Calculations on Pd4Ti4Zr3Hf (space group I4mm) with r2SCAN meta-GGA yield an electronic DOS in a window of about ±0.4 eV centered on the Fermi energy of 0.716 states/eV per atom and an energy of mixing ΔE_mix (reference states: ZrTiPd and HfTiPd, both in space group P4/mmm) of 0.040 meV per atom.

Calculations on a (100) slab of CsHSe (space group P21/m) (9.5 Å film) with r2SCAN meta-GGA yield a γ_surf of 0.16 J m⁻².

Calculations on CaAs2 (space group P21/m) with MACE-MPA-0 (machine-learned potential) yield a modulus of rigidity (Hill average) of 26.14 GPa, an E_VRH of 66.37 GPa, a Poisson's ratio (Hill) of 0.269, an aggregate compressional wave velocity VP of 4.251 km s⁻¹, a transverse elastic wave velocity in the polycrystal of 2.388 km s⁻¹ and a Debye characteristic temperature from elastic data of 278.5 K.

Calculations on V4N3 (space group Fmmm) with PBEsol+DMFT yield a largest local d moment surviving at long times in the paramagnet of 0.319 μ_B, a largest equal-time local magnetic moment of any d shell of 1.803 μ_B and a mass enhancement m*/m of 1.411.

Calculations on a neutral copper vacancy (site 2 of 2) in Cu3SbSe4 (space group Pmn21) (32-atom cell) with r2SCAN meta-GGA yield an average outward movement of the atoms coordinating the defect site of -0.067 Å and a maximum host-atom displacement Δr_max of 0.118 Å.

With BEEF-vdW, we obtain for SrPtCuAl5 (space group Imm2) (remark: doubtful: it includes the strain energy of another functional's geometry) a formation energy from the elements of -0.51 eV atom⁻¹.

Calculations on a neutral tellurium-on-zinc antisite defect (site 2 of 7) in Zn7S6Te (space group R3m) (42-atom cell) with r2SCAN meta-GGA yield an average outward movement of the atoms coordinating the defect site of 0.349 Å and a maximum host-atom displacement Δr_max of 0.388 Å.

With HSE06 hybrid DFT, we obtain for a (110) slab of GaFeMn2 (space group Fm-3m) (4.1 Å film) (remark: doubtful: it includes the strain energy of another functional's geometry) a γ_surf of 1.33 J m⁻².